Computed values

Crystal & Symmetry & Case & Functional & Result \\
\hline
PbYb2S4 & Pnma & (102) surface, ending in Pb2S over S & r²SCAN+rVV10 & vertical relaxation of surface sulfur (negative towards the centre of the slab) 0.10 Å \\
(1 1 0) AuLi$_{3}$ surface & Fm$\bar{3}$m, cubic & outermost layer AuLi3, subsurface AuLi3 & r2SCAN meta-GGA & vertical relaxation of surface gold (negative towards the centre of the slab) -0.27 Å \\
(20$\bar{2}$1) RhLa$_{2}$Si$_{3}$ surface & P6/mmm, hexagonal & outermost layer RhSi$_{3}$, subsurface 4 La & r2SCAN meta-GGA & vertical relaxation of surface silicon (negative towards the centre of the slab) -0.13 Å; vertical relaxation of surface rhodium (negative towards the centre of the slab) -0.76 Å \\
(1 1 0) AlFeZnO$_{4}$ surface & Imma, orthorhombic & outermost layer a half-occupied layer of Zn, subsurface FeAlO$_{4}$ & r²SCAN+U & vertical relaxation of surface zinc (negative towards the centre of the slab) -0.71 Å \\